compound & case & functional & remark & result \\
\hline
rearranged form of fluorinated monoclinic HfO2(-111), with F, then modified (O replaced by 2 F: 4.6 per nm²) & recoil ejection of HfF4 from the surface, whole-group outward normal kick of HfF$_{4}$ (shared ligands counted), surface bonds 2 Hf-F + 2 F-Hf, Hf depth 1.26 Å below the highest atom, 1.31 nm² cell at 0 K & r2SCAN+rVV10 on r2SCAN geometries & not checked against measurements & unrelaxed removal energy of neutral HfF$_{4}$ (all atoms fixed) 6.23 eV \\
initially bare cubic TaN(100), then modified (added Cl: 5.2 per nm²) & recoil ejection of Cl from the surface, outermost Cl atom with 1 Cl-Ta bond to the surface, recoil along the outward surface normal, 0.77 nm² cell, 0 K & RPBE on r2SCAN geometries & not checked against measurements & energy to remove a neutral Cl atom to infinity without relaxation 3.96 eV \\
pristine Al(111) after an uptake of 7.3 F atoms nm⁻² & recoil ejection of AlF from the surface, 0.83 nm² cell, 0 K, initial velocity along the outward normal given to the whole AlF unit, which is anchored by 3 Al-F bonds and whose Al sits 1.58 Å below the top atom & PBEsol on r2SCAN geometries & the same calculation in r2SCAN missed its lab check on differences between elements' cohesive energies & unrelaxed removal energy of neutral AlF (all atoms fixed) 6.36 eV \\
Si$_{0.5}$Ge$_{0.5}$(100) with OH bound to the Si and H bound to the Ge of every dimer, alternately on either side of the row & recoil ejection of Si(OH) from the surface, Si at z$_{top}$ − 2.18 Å (z$_{top}$ = highest atom), Si(OH) kicked as one unit along the outward normal, bonded to the surface via 2 Si-Si and 1 Si-Ge, A = 1.22 nm², T = 0 K & RPBE on r2SCAN geometries & not checked against measurements & unrelaxed removal energy of neutral Si(OH) (all atoms fixed) 5.32 eV \\
GaAs (110) (bare starting surface, added chlorine coverage 1.5 nm⁻²) & recoil ejection of GaCl from the surface, 1.35 nm² cell, 0 K, initial velocity along the outward normal given to the whole GaCl unit, which is anchored by 3 Ga-As bonds and whose Ga sits 1.79 Å below the top atom & HSE06 on r2SCAN geometries & not checked against measurements & unrelaxed removal energy of neutral GaCl (all atoms fixed) 3.51 eV \\
monolayer of MoS2, then modified (S replaced by 2 O: 2.9 per nm²) & recoil ejection of SO from the surface, 1.40 nm² cell, 0 K, initial velocity along the outward normal given to the whole SO unit, which is anchored by 2 S-O bonds and whose S sits 0.87 Å below the top atom & r2SCAN+rVV10 on r2SCAN geometries & not checked against measurements & unrelaxed removal energy of neutral SO (all atoms fixed) 3.75 eV \\
reconstructed bare β-Si$_{3}$N$_{4}$(0001) & recoil ejection of Si from the surface, Si knocked outward at 0° to the surface normal, starting 0.61 Å below the highest atom, 4 Si-N bonds to the substrate, 1.50 nm² supercell at 0 K & RPBE on r2SCAN geometries & not checked against measurements & energy to remove a neutral Si atom to infinity without relaxation 13.43 eV \\
Si(111), with one H on each top Si atom, then modified (H replaced by I: 7.8 per nm²) & recoil ejection of SiI from the surface, kick along the outward normal to the group SiI as a whole, which has 3 Si-Si bonds to the surface and whose Si lies 2.45 Å below the highest atom, 1.15 nm² cell at 0 K & HSE06 on r2SCAN geometries & the same calculation in r2SCAN missed its lab check on differences between elements' cohesive energies & unrelaxed removal energy of neutral SiI (all atoms fixed) 5.73 eV \\